Computed values

GaP (space group F-43m), interstitial Zn at the Ga-core 90° Lomer dislocation, Burgers vector 1/2⟨110⟩, line along ⟨110⟩, glide plane (001), core structure: 5/7 ring, one defect per 15.4 Å of line
functional: HSE06 on r2SCAN geometries
remark: not checked against measurements; the crystal between the cell's cores is strongly sheared
lowest-formation-energy charge state in the dislocation core, EF at midgap: 0.00 e
most stable charge state in the bulk with the Fermi level at mid-gap: 2 e
Fermi level above the bulk VBM at which the defect at the core changes between charge states +2 and 0: 1.06 eV
bulk defect level (+2/0) above Ev: 1.26 eV

zinc-blende GaAs (space group F-43m), interstitial W, charge +2, spin 1, about C3v symmetry, nucleus: Ga with 4 As at 2.44 to 2.48 Å, 4.72 Å from the atom with the most spin, mean of 6 alike
functional: r2SCAN on HSE06 geometries
∫(ρ↑ − ρ↓) dV over the atom's Voronoi cell: 0.005 electrons

amorphous oxide with a metal composition of In:Ga:Zn = 1:4:1, Zn atom (bonded to 4 O at 1.92 to 2.08 Å), pristine structure from quench run 6
functional: r2SCAN
remark: such values missed their lab check; a learned potential made the glass
⁶⁷Zn C_Q: -23.3 MHz
asymmetry ηQ of the quadrupole coupling tensor: 0.79

the reaction CH3OH* → CH3O* + H* on Ir(111) precovered with 2.5 Me-amd per nm², 1.61 nm² cell, Me-amd: N,N'-dimethylacetamidinate
functional: optB88-vdW//rev-vdW-DF2
remark: the same calculation in rev-vdW-DF2 missed its lab check on clean surfaces' barriers; any barrier to entering the layer is left out
transition-state energy relative to the gas-phase reactant: -0.07 eV

the gas-phase reaction Hf(CH3O)(MeCp)2(CH3) + SiH(NH2)3 → HfH(CH3O)(MeCp)(CH3) + Si(NH2)3(cyclo[C(CH3)CHCHCHCH]), second reactant: a molecular model of a hydride on nitride; surface modeled: silicon nitride
functional: ωB97X-D3(BJ)
distance between the Hf and C atoms of the reacting bond in the first reactant: 2.50 Å
Mayer bond order of the reacting Hf-C bond in the first reactant: 1.63
atomic charge of Hf in the first reactant from Hirshfeld population analysis: 0.56 e
Si–H bond length (reacting bond, second reactant): 1.49 Å
Si–H Mayer bond order in the second reactant (reacting bond): 0.95
Hirshfeld charge of the silicon atom in the second reactant: 0.42 e

HfO4Zr (space group Pc), defect pair of a substitutional C impurity at the O site and a substitutional N impurity at the O site, polar orthorhombic structure, Hf and Zr on alternating (001) atomic planes, +3 charge state, on 4-fold and 3-fold coordinated O, C1 local symmetry
functional: HSE06 at r2SCAN's lattice
remark: the structure may be metastable in r2SCAN
C-N bond distance at the defect site: 1.300 Å

cubic O3Y2, defect pair of a substitutional N impurity at the O site and a substitutional N impurity at the O site, charge -1, spin 1/2, about C2 symmetry, nucleus: Y with 2 N at 2.25 to 2.26 Å and 4 O at 2.30 to 2.35 Å, 2.25 Å from the atom with the most spin
functional: PBEsol on HSE06 geometries
remark: this charge is never the stable one; the isotropic part lacks core polarization
A_iso(⁸⁹Y): 9.33 MHz
anisotropic ⁸⁹Y hyperfine parameter b (A∥ = a + 2b): 0.26 MHz

aq. reaction producing SiF3(OH) + SiH3(PH2) from SiF3(SiH2PH2) + H2O, undissociated solutes at 1 mol L⁻¹ in pure water, no explicit solvent molecules
functional: ωB97M-V/C-PCM//B3LYP-D4
remark: checked against only a few measurements
Gibbs free energy of reaction at 25 °C: -123.5 kJ/mol

amorphous oxide with a metal composition of In:Ga:Zn = 3:2:1, Ga atom (bonded to 4 O at 1.80 to 1.88 Å), pristine structure from quench run 6
functional: HSE06 on r2SCAN geometries
remark: such values missed their lab check; a learned potential made the glass
⁷¹Ga quadrupolar coupling constant C_Q: -19.2 MHz

the aqueous cleavage of the Sn-O bond of Sn(OH)-OSnOH (a cluster model of SnO) by HF2⁻, 3 further explicit waters, etchant at 1 mol/L, a path on which the metal first binds the new group
functional: PBE0-D3(BJ)/SMD//B3LYP-D4
remark: this method missed its lab check; no saddle was found, so a constrained structure stands in for it; includes the metal's uptake of water; the metal may hold too few waters; forms with a further bridge, which can be much lower, were left out
ΔG(TS3, Sn–O cleavage) vs. separated reactants at 25 °C: -77.9 kJ/mol

Mo on W's site in free-standing monolayer WSe2 (2H) under 4% biaxial tension
functional: rev-vdW-DF2
remark: not checked against measurements
charge-neutral formation energy with respect to bcc molybdenum and bcc tungsten: -0.40 eV

interstitial O in amorphous In2O3, at a site where it rests at charge 0 as a peroxide ion, with O bonded to In at 2.20 Å, In at 2.49 Å, In at 2.58 Å, In at 2.65 Å, and O bonded to In at 2.21 Å, In at 2.27 Å, In at 2.31 Å
functional: DD-PBE0
remark: a learned potential made the glass; not checked against measurements, and a related check on crystals missed; one site in one model
(2−/0) charge transition level below the CBM: 0.80 eV
(2−/0) charge transition level above the VBM: 1.74 eV

NH2/NH-terminated β-Si3N4(0001) (6.0 and 6.0 nm⁻², respectively), etch step (*N)2(*NH)Si(NH2) + HCl(g) + H2O(g) → (*N)2(*NH)SiCl + H2O(g) + NH3(g) (HCl replacing NH2, with H2O as the proton's relay), 1.50 nm² surface cell
functional: transition-state theory on RPBE//r2SCAN+rVV10
remark: r2SCAN+rVV10 missed its lab check on barriers; a higher saddle may lie on the way; the saddle covers only a later part of the step
log10 of the first-order rate constant in s⁻¹ for reaction of the adsorbed reactant at 25 °C: -20.2
log10 of the first-order rate constant in s⁻¹ for reaction of the adsorbed reactant at 250 °C: -5.6
log10 of the first-order rate constant in s⁻¹ for reaction of the adsorbed reactant at 600 °C: 2.3

aqueous cleavage of the Si-H bond of SiH2(CH3)-H (a cluster model of hydrogen-rich SiC or SiCO) by F⁻, 3 additional explicit water molecules, 1 M etchant, associative mechanism
functional: ωB97M-V/SMD//B3LYP-D4
remark: this method missed its lab check; the change with temperature is unreliable
Gibbs free energy barrier at 80 °C (largest rise from the reactants or any preceding minimum): 118.2 kJ/mol
common logarithm of the transition-state theory (TST) rate per bond per second in 1 molar etchant at 80 °C: -4.6

gas-phase oxidative addition Rh(acac)(cod) + CH4 → RhH(acac)(CH3)(cod), acac: acetylacetonate, cod: 1,5-cyclooctadiene
functional: transition-state theory with Eckart tunneling on ωB97M-V//ωB97X-D3(BJ)
remark: this method missed its lab check on rates; may be far slower at low pressure
log10 of the bimolecular rate constant in cm³/(molecule·s) at 100 °C (high-pressure limit): -35.0
log10 of the bimolecular rate constant in cm³/(molecule·s) at 200 °C (high-pressure limit): -30.3
log10 of the bimolecular rate constant in cm³/(molecule·s) at 300 °C (high-pressure limit): -27.2
log10 of the bimolecular rate constant in cm³/(molecule·s) at 400 °C (high-pressure limit): -25.0

polar orthorhombic (Pca21) ZrO2 with Y on 3.12% of the cation sites and H on 1.56% of the anion sites, stress-free, one quasi-random Zr31YO63H cell, uniform polarization reversal through the tetragonal structure
functional: HSE06 on r2SCAN+rVV10 geometries
calculated band-gap energy (at the transition state): 5.65 eV